DFT-r2SCAN run on HfCoPd2 (P4/mmm, tetragonal) finished: density of states at the Fermi level = 0.32 per eV per atom
DFT-r2SCAN run on Sc5GeS4 (I4/m, tetragonal) finished: density of states at the Fermi level = 0.41 per eV per atom
DFT-r2SCAN run on Pu5Pt3 (P6_3/mcm, hexagonal) finished: density of states at the Fermi level = 0.86 per eV per atom
DFT-r2SCAN run on BiZrS2 (R-3m) finished: density of states at the Fermi level = 0.48 per eV per atom
DFT-r2SCAN run on CaScIn4O8 (R3m, rhombohedral) finished: density of states at the Fermi level = 0.13 per eV per atom
DFT-r2SCAN run on CeRh3B (Pm-3m) finished: density of states at the Fermi level = 0.81 per eV per atom
DFT-r2SCAN run on ZrPd3In2 (P-3m1) finished: density of states at the Fermi level = 0.51 per eV per atom
DFT-r2SCAN run on Ba2InSn3 (Fmmm, orthorhombic) finished: density of states at the Fermi level = 0.58 per eV per atom
DFT-r2SCAN run on Ta6W5Mn (Immm, orthorhombic) finished: density of states at the Fermi level = 0.67 per eV per atom
DFT-r2SCAN run on Sr3Pa2ZrN6 (C2/m, monoclinic) finished: density of states at the Fermi level = 0.55 per eV per atom
r²SCAN+rVV10 run on Ni5CoTe12 (C2/m, monoclinic) finished: density of states at the Fermi level = 0.50 per eV per atom
DFT-r2SCAN run on Sr2RhSn2 (C2/m, monoclinic) finished: density of states at the Fermi level = 0.51 per eV per atom